First-principles data

Formula & Space group & Theory & Result \\
\hline
langasite-type La₃Ga₅ZrO₁₄ & - & r2SCAN meta-GGA & electric field gradient V_zz at La -8.36 ×10²¹ V/m²; La-site field-gradient asymmetry parameter 0.48; La quadrupolar coupling constant C_Q (absolute value) 41.7 MHz; frequency of the uppermost La NQR line 8.72 MHz; electric field gradient V_zz at Zr -6.06 ×10²¹ V/m²; Zr-site field-gradient asymmetry parameter 0.00 \\
Li4I3Br & Pmn21 & r²SCAN+rVV10 & electric field gradient V_zz at Br -0.47 ×10²¹ V/m²; Br-site field-gradient asymmetry parameter 0.93; Br quadrupolar coupling constant C_Q (absolute value) 3.53 MHz; frequency of the uppermost Br NQR line 2.01 MHz \\
rhombohedral Ba₂NBr & R-3m & r²SCAN+rVV10 & electric field gradient V_zz at Ba -0.199 ×10²¹ V/m²; Ba-site field-gradient asymmetry parameter 0.00; Ba quadrupolar coupling constant C_Q (absolute value) 1.13 MHz; frequency of the uppermost Ba NQR line 0.567 MHz; electric field gradient V_zz at N 0.89 ×10²¹ V/m²; N-site field-gradient asymmetry parameter 0.00 \\
SrSn3O4 & P-62c & r2SCAN meta-GGA & electric field gradient V_zz at Sr -1.23 ×10²¹ V/m²; Sr-site field-gradient asymmetry parameter 0.00; Sr quadrupolar coupling constant C_Q (absolute value) 9.05 MHz; frequency of the uppermost Sr NQR line 1.51 MHz; electric field gradient V_zz at Sn -28.6 ×10²¹ V/m²; Sn-site field-gradient asymmetry parameter 0.40 \\
monoclinic Ba₃Zn₂Ga₂ & C2/m & r2SCAN meta-GGA & electric field gradient V_zz at Zn 8.30 ×10²¹ V/m²; Zn-site field-gradient asymmetry parameter 0.21; Zn quadrupolar coupling constant C_Q (absolute value) 24.5 MHz; frequency of the uppermost Zn NQR line 7.28 MHz; electric field gradient V_zz at Ga -4.02 ×10²¹ V/m²; Ga-site field-gradient asymmetry parameter 0.61 \\
Sr3Rh2Sn7 & Cmmm & r2SCAN meta-GGA & electric field gradient V_zz at Rh -2.21 ×10²¹ V/m²; Rh-site field-gradient asymmetry parameter 0.64 \\
rhombohedral La₈P₃SeS₄ & R-3m & r²SCAN+rVV10 & electric field gradient V_zz at P -0.41 ×10²¹ V/m²; P-site field-gradient asymmetry parameter 0.48; electric field gradient V_zz at Se 1.45 ×10²¹ V/m²; Se-site field-gradient asymmetry parameter 0.00 \\
tetragonal Sc₂FeAgC & P4/mmm & r2SCAN meta-GGA & electric field gradient V_zz at Ag 0.65 ×10²¹ V/m²; Ag-site field-gradient asymmetry parameter 0.00; electric field gradient V_zz at C -1.66 ×10²¹ V/m²; C-site field-gradient asymmetry parameter 0.00 \\
EuYbHg2Bi4 & I4mm & r²SCAN+rVV10 & electric field gradient V_zz at Eu 2.22 ×10²¹ V/m²; Eu-site field-gradient asymmetry parameter 0.04; Eu quadrupolar coupling constant C_Q (absolute value) 48.6 MHz; frequency of the uppermost Eu NQR line 14.6 MHz \\
tetragonal ScMgZrCu & P4mm & r2SCAN meta-GGA & electric field gradient V_zz at Sc -0.89 ×10²¹ V/m²; Sc-site field-gradient asymmetry parameter 0.00; Sc quadrupolar coupling constant C_Q (absolute value) 4.75 MHz; frequency of the uppermost Sc NQR line 1.02 MHz; electric field gradient V_zz at Mg -0.73 ×10²¹ V/m²; Mg-site field-gradient asymmetry parameter 0.00 \\
monoclinic Sr₃Ge₃Si & C2/m & r2SCAN meta-GGA & electric field gradient V_zz at Si -2.84 ×10²¹ V/m²; Si-site field-gradient asymmetry parameter 0.34 \\
hexagonal LaRhZn & P-62m & r2SCAN meta-GGA & electric field gradient V_zz at La 6.92 ×10²¹ V/m²; La-site field-gradient asymmetry parameter 0.22; La quadrupolar coupling constant C_Q (absolute value) 34.5 MHz; frequency of the uppermost La NQR line 7.36 MHz; electric field gradient V_zz at Zn 2.93 ×10²¹ V/m²; Zn-site field-gradient asymmetry parameter 0.05 \\